Computed values

Crystal; Symmetry; System; Functional; Remark; Result
rocksalt MgS; -; temperature: 300, bands: hse06, carriers: holes, doping: 19; r2SCAN's bands fitted to HSE06's (with spin-orbit coupling); -; HSE06+SOC band gap of the bands used 3.80 eV
Sb2SiO5; C2/c, no. 15; bands: hse06, direction: fastest, kelvin: 600, field: 100, length: 50, height: 0.7; ensemble Monte Carlo (on r2SCAN's valleys corrected by HSE06, with an input set by hand); with an input chosen by hand; "peak electron drift velocity at 600 K 1.107 10⁷ cm/s; electric field to reach 90% of the maximum electron drift velocity at 600 K 780 kV/cm; field Ep at the maximum of the 600 K electron velocity-field curve 1100 kV/cm; relative decrease in electron velocity between the peak-velocity field and twice that field at 600 K 23 %; electron vd at 100 kV/cm, 600 K 0.17 10⁷ cm/s; average carrier energy for electrons at 600 K under a 100 kV/cm applied field 0.087 eV"
Sm3AlS6; Cmc21; -; DFT (r2SCAN); -; "algebraically smallest principal piezoelectric strain constant under a polar-axis field -0.73 pC/N; highest piezoelectric coupling k² for thickness-shear vibration 0.3 %; maximum effective transverse piezoelectric coefficient e31,f 0.18 C/m²; (e31,f²/ε)_max 0.3 GPa"
Ca2MgAs2; Cmc21; -; TASK; -; calculated bandgap 2.3 eV
Cs3Ta(O2)4; I-42m; -; DFT (r2SCAN); -; volume 19 Å3/atom
MgNi2Sb; Fm-3m; -; DFT (r2SCAN); -; "rigidity modulus 46 GPa; Young's modulus of elasticity 123 GPa"
Nb3Si2; P4/mbm, no. 127; -; r2SCAN+rVV10; -; total magnetic moment per atom 0.0 Bohr magnetons per atom
2H-AuAlO2; P63/mmc; -; DFT (r2SCAN); -; "crystal density 9.55 g/cm^3; energy relative to the most stable decomposition products 15 meV per atom; atomisation energy per atom 5.26 eV per atom"
quadruple perovskite Sn4Cu3SrO12; -; temperature: 300; Boltzmann equation in PET-OMat, on a structure that the potential relaxed and DFT didn't; -; "MLIP-BTE average phonon linewidth normalized by frequency at 300 K 1.38 %; fraction of the scattering of heat-carrying phonons arising from four-phonon (4ph) processes at 300 K in a Boltzmann transport calculation with a machine learning interatomic potential (MLIP) 6.8 %"
AlTi4C3; P63/mmc, no. 194; -; DFT (r2SCAN); -; "rigidity modulus 150 GPa; Young's modulus of elasticity 353 GPa"
γ-Zn3P2O8; P21/c, no. 14; temperature: 300; DFT (r2SCAN); -; "largest principal value of the r2SCAN BTE lattice thermal conductivity tensor at 300 K 1.74 W/(m K); Tr(κL)/3 of the isotopically pure material at 300 K (BTE, r2SCAN functional) 1.38 W/(m K); proportion of heat-carrying phonon scattering due to four-phonon interactions in an r2SCAN BTE calculation at 300 K 22.9 %; Λ50 at 300 K (phonon BTE, r2SCAN) 5.9 nm; κ_lat along the a axis at 300 K from the phonon Boltzmann equation in r2SCAN 1.46 W/(m K); lattice thermal conductivity along the b axis at 300 K (BTE, r2SCAN) 0.99 W/(m K)"
Lu2GeTe; R-3m, no. 166; -; DFT (r2SCAN); -; volume 26 Å3/atom